Computed values

With r2SCAN+rVV10, we obtain for lanthanum–scandium co-doped tetragonal HfO2 (P42/nmc), on 6.25% and 6.25% of cation sites respectively, with 3.12% of O sites vacant as compensation (zero pressure, one Hf28La2Sc2O62 SQS) (remark: the tetragonal cell is distorted, and is tetragonal only on average) an effective CN of La of 7.2, a mean bond distance of La to its bonded neighbours of 2.450 Å, an effective CN of Hf of 6.7, a mean bond distance of Hf to its bonded neighbours of 2.136 Å, an effective CN of Sc of 6.3 and a mean bond distance of Sc to its bonded neighbours of 2.133 Å.
Calculations on Mg replacing Zn adjacent to a native O interstitial (Mg_Zn–O_i) in monoclinic InGaZnO4 (space group P2/m) (net charge -2, row-wise ordering of Ga and Zn atoms) with r²SCAN yield a net atomic charge from Bader analysis for one Ga atom 2.7 Å from the center of the defect of 1.94 e, a net atomic charge from Bader analysis for one O atom 2.9 Å from the center of the defect of -1.32 e, a net atomic charge from Bader analysis for one O atom 3.0 Å from the center of the defect of -1.37 e, a q_Bader(O) averaged over 2 atoms 3.1 Å from the defect center of -1.31 e, a net atomic charge from Bader analysis for one Zn atom 3.2 Å from the center of the defect of 1.36 e and a net atomic charge from Bader analysis for one O atom 3.4 Å from the center of the defect of -1.31 e.
With r2SCAN+rVV10, we obtain for hydroxylated α-Al2O3(0001) with 15.3 bridge-bonded OH per nm², after HF adsorption of 1.5 per nm² (1.37 nm² supercell) (remark: a rebuilt layer, which a real surface needn't reach) an initial mean Bader charge of surface Al later bonded to 1 added F of 2.60 e, a post-modification mean Bader charge of surface Al bound to 1 added F of 2.60 e, an avg. Al-O back bond length, surface before modification, intact bonds, surface Al with 1 added F of 1.896 Å and a mean interatomic distance along intact Al–O back bonds in the modified surface, for surface Al binding 1 added F of 1.885 Å.
Calculations on oxygen vacancy near the a-HfO2/a-InGaZnO4 interface (2.6 Å into the amorphous InGaZnO4 from interface 2, total charge +2, reaction: H in the O vacancy + H on a nearby anion → the vacancy + H2) with r²SCAN (remark: one path at one site in one model; the H2 is bound to the site; a doubtful saddle; no saddle lies above both ends; not checked against measurements) yield a barrier for the forward reaction of 1.62 eV.